DFT results

- 1T-MnSe2: HISS net magnetic moment μ 1.0 μB per atom [observed: MnSe2 (P-3m1): saturation moment per atom = 1.3 μB (monolayer, film, approximate, MBE-grown on GaSe-seeded GaAs)]
- Sc2FeRu (#123): vdW-DF2 net magnetic moment μ 0.3 μB per atom